Simulation summary

N-for-O substitution with extra H near the interface of a-SiO2 capping a-InGaZnO4 (model 2), a-InGaZnO4 side of interface 2, d = 3.5 Å | HISS (remark: one site in one model; includes a wider rearrangement of the stack; the passivant doesn't stay bonded at the defect; not checked against measurements) | detachment energy of hydrogen as a free atom, with the charge state staying at +2: 3.89 eV | detachment energy of hydrogen as a free atom, with the charge state staying at +1: 5.12 eV
nitrogen on the oxygen site with added hydrogen near the interface of a-Al2O3 on a-In3GaZn2O8, a-In3GaZn2O8 side of interface 1, d = 0.1 Å | HISS (remark: one site in one model; not checked against measurements) | detachment energy of hydrogen as a free atom, with the charge state staying at +1: 3.54 eV | detachment energy of hydrogen as a free atom, with the charge state staying at 0: 4.59 eV | binding energy E_b referenced to an isolated H atom, positive for a bound state, for the Fermi level at the conduction band minimum of amorphous In3GaZn2O8: 3.72 eV
carbon on the oxygen site with added hydrogen near the interface of a-HfO2 on a-InGaZnO4, a-InGaZnO4 side of interface 2, d = 3.7 Å | r2SCAN meta-GGA (remark: one site in one model; includes a wider rearrangement of the stack; an unsure charge correction; the passivant doesn't stay bonded at the defect; its depth differs with its charge; not checked against measurements) | detachment energy of hydrogen as a free atom, with the charge state staying at +5: 4.06 eV | H binding energy with E_F at the valence band edge of a-InGaZnO4 (free-atom reference, positive = bound): 4.12 eV | energy released on binding a free H atom, with the Fermi level at mid-gap of amorphous InGaZnO4: 3.37 eV | binding energy E_b referenced to an isolated H atom, positive for a bound state, for the Fermi level at the conduction band minimum of amorphous InGaZnO4: 2.61 eV
C_Si + H near the 4H-SiC/SiO2 interface (polar faces), distance from interface 2 1.4 Å, within 4H-SiC, (000-1) C-face in contact with SiO2 | HISS (remark: one site in one model; includes a wider rearrangement of the stack; its depth differs with its charge; not checked against measurements) | detachment energy of hydrogen as a free atom, with the charge state staying at +2: 1.81 eV | hydrogen binding energy referenced to the isolated atom (ε_F = E_VBM of 4H-SiC, positive if favorable): 3.19 eV